First-principles data

Hf2RuIn [P4/mmm] was studied in r2SCAN, where its Hf 5d contribution to N(EF) in states per eV per Hf atom equals 0.93, its Ru 4d contribution to N(EF) in states per eV per Ru atom equals 0.34, its In 5s contribution to N(EF) in states per eV per In atom equals 0.011 and its In 5p contribution to N(EF) in states per eV per In atom equals 0.20.

Ti2Ni2CuAl5 [P4/mbm] was studied in r2SCAN, where its Ti 3d contribution to N(EF) in states per eV per Ti atom equals 0.85, its Ni 3d contribution to N(EF) in states per eV per Ni atom equals 0.23, its Cu 3d contribution to N(EF) in states per eV per Cu atom equals 0.052 and its Al 3p contribution to N(EF) in states per eV per Al atom equals 0.15.

Within r2SCAN, Sc3Pt2Zn [P-3m1] is found to have a Sc 3d contribution to N(EF) in states per eV per Sc atom of 0.59, a Pt 5d contribution to N(EF) in states per eV per Pt atom of 0.26 and a Zn 3d contribution to N(EF) in states per eV per Zn atom of 0.009.

Ba5Au3 [P6_3/mcm] was studied in r2SCAN, where its Ba 5d contribution to N(EF) in states per eV per Ba atom equals 1.00 and its Au 5d contribution to N(EF) in states per eV per Au atom equals 0.035.

Ba2AgTe [Cmcm] was studied in r2SCAN+rVV10, where its Ba 5d contribution to N(EF) in states per eV per Ba atom equals 1.08, its Ag 4d contribution to N(EF) in states per eV per Ag atom equals 0.027, its Te 5s contribution to N(EF) in states per eV per Te atom equals 0.007 and its Te 5p contribution to N(EF) in states per eV per Te atom equals 0.046.

Within r2SCAN, RhIrZn2 [Cm] is found to have a Rh 4d contribution to N(EF) in states per eV per Rh atom of 0.38, an Ir 5d contribution to N(EF) in states per eV per Ir atom of 0.43 and a Zn 3d contribution to N(EF) in states per eV per Zn atom of 0.011.

Within r2SCAN, Nb5GaSi2 [I4/mcm] is found to have a Nb 4d contribution to N(EF) in states per eV per Nb atom of 0.38, a Ga 4s contribution to N(EF) in states per eV per Ga atom of 0.007, a Ga 4p contribution to N(EF) in states per eV per Ga atom of 0.043 and a Si 3p contribution to N(EF) in states per eV per Si atom of 0.064.

Al3Te4 [R-3m] was studied in r2SCAN+rVV10, where its Al 3p contribution to N(EF) in states per eV per Al atom equals 0.13, its Te 5s contribution to N(EF) in states per eV per Te atom equals 0.010 and its Te 5p contribution to N(EF) in states per eV per Te atom equals 0.095.

Within r2SCAN, ordered Ba0.75Sr0.25Mg2 [P3m1] is found to have a Ba 5d contribution to N(EF) in states per eV per Ba atom of 1.31 and a Sr 4d contribution to N(EF) in states per eV per Sr atom of 1.07.

Within r2SCAN, LaRh3Si2 [P6/mmm] is found to have a La 5d contribution to N(EF) in states per eV per La atom of 0.23, a La 4f contribution to N(EF) in states per eV per La atom of 0.033, a Rh 4d contribution to N(EF) in states per eV per Rh atom of 0.18 and a Si 3p contribution to N(EF) in states per eV per Si atom of 0.18.

Within r2SCAN, Ra4LuIr3O12 [R-3m] is found to have a Ra 6d contribution to N(EF) in states per eV per Ra atom of 0.061, a Lu 5d contribution to N(EF) in states per eV per Lu atom of 0.055, a Lu 4f contribution to N(EF) in states per eV per Lu atom of 0.028, an Ir 5d contribution to N(EF) in states per eV per Ir atom of 1.24 and an O 2p contribution to N(EF) in states per eV per O atom of 0.26.

Within r2SCAN, Cu3AsS4 [P-43m] is found to have a Cu 3d contribution to N(EF) in states per eV per Cu atom of 0.25, an As 4s contribution to N(EF) in states per eV per As atom of 0.076, an As 4p contribution to N(EF) in states per eV per As atom of 0.035 and a S 3p contribution to N(EF) in states per eV per S atom of 0.25.

YAuSb [P6_3/mmc] was studied in r2SCAN, where its Y 4d contribution to N(EF) in states per eV per Y atom equals 0.070, its Au 5d contribution to N(EF) in states per eV per Au atom equals 0.005, its Sb 5s contribution to N(EF) in states per eV per Sb atom equals 0.008 and its Sb 5p contribution to N(EF) in states per eV per Sb atom equals 0.014.

Within r2SCAN, HfAgIn2 [P4/mmm] is found to have a Hf 5d contribution to N(EF) in states per eV per Hf atom of 0.92, an Ag 4d contribution to N(EF) in states per eV per Ag atom of 0.053, an In 5s contribution to N(EF) in states per eV per In atom of 0.055 and an In 5p contribution to N(EF) in states per eV per In atom of 0.27.

BaZn6Ge2 [P4/mmm] was studied in r2SCAN, where its Ba 5d contribution to N(EF) in states per eV per Ba atom equals 0.34, its Zn 3d contribution to N(EF) in states per eV per Zn atom equals 0.006, its Ge 4s contribution to N(EF) in states per eV per Ge atom equals 0.025 and its Ge 4p contribution to N(EF) in states per eV per Ge atom equals 0.31.

Hf2Fe [I4/mcm] was studied in r2SCAN, where its Hf 5d contribution to N(EF) in states per eV per Hf atom equals 0.74 and its Fe 3d contribution to N(EF) in states per eV per Fe atom equals 0.71.

MnAmI6 [C2/m] was studied in r2SCAN+U+rVV10, where its Mn 3d contribution to N(EF) in states per eV per Mn atom equals 0.13, its Am 6d contribution to N(EF) in states per eV per Am atom equals 0.019, its Am 5f contribution to N(EF) in states per eV per Am atom equals 0.36 and its I 5p contribution to N(EF) in states per eV per I atom equals 0.42.

Sc2MgHg [Fm-3m] was studied in r2SCAN, where its Sc 3d contribution to N(EF) in states per eV per Sc atom equals 1.18 and its Hg 5d contribution to N(EF) in states per eV per Hg atom equals 0.054.

Ag4SF2 [P21/m] was studied in r2SCAN, where its Ag 4d contribution to N(EF) in states per eV per Ag atom equals 0.009, its S 3p contribution to N(EF) in states per eV per S atom equals 0.050 and its F 2p contribution to N(EF) in states per eV per F atom equals 0.002.

LiTl3Mn2Cl9 [P-3m1] was studied in r2SCAN+U, where its Tl 6s contribution to N(EF) in states per eV per Tl atom equals 0.00, its Tl 6p contribution to N(EF) in states per eV per Tl atom equals 0.00, its Mn 3d contribution to N(EF) in states per eV per Mn atom equals 0.35 and its Cl 3p contribution to N(EF) in states per eV per Cl atom equals 0.15.

Within r2SCAN, La2MgIr3Ge4 [P-4m2] is found to have a La 5d contribution to N(EF) in states per eV per La atom of 0.62, a La 4f contribution to N(EF) in states per eV per La atom of 0.091, an Ir 5d contribution to N(EF) in states per eV per Ir atom of 0.66, a Ge 4s contribution to N(EF) in states per eV per Ge atom of 0.026 and a Ge 4p contribution to N(EF) in states per eV per Ge atom of 0.41.

Ta3Pd2 [I4/mmm] was studied in r2SCAN, where its Ta 5d contribution to N(EF) in states per eV per Ta atom equals 0.74 and its Pd 4d contribution to N(EF) in states per eV per Pd atom equals 0.22.

BaLaAg2 [P4/mmm] was studied in r2SCAN, where its Ba 5d contribution to N(EF) in states per eV per Ba atom equals 1.33, its La 5d contribution to N(EF) in states per eV per La atom equals 1.43, its La 4f contribution to N(EF) in states per eV per La atom equals 0.19 and its Ag 4d contribution to N(EF) in states per eV per Ag atom equals 0.066.

Mo2Ni3Pt4 [C2/m] was studied in r2SCAN, where its Mo 4d contribution to N(EF) in states per eV per Mo atom equals 0.86, its Ni 3d contribution to N(EF) in states per eV per Ni atom equals 0.57 and its Pt 5d contribution to N(EF) in states per eV per Pt atom equals 0.32.